Computed values

When Ti2NbB6 in P6/mmm is calculated with r2SCAN, the shear modulus is 252 GPa and the Young's modulus is 577 GPa.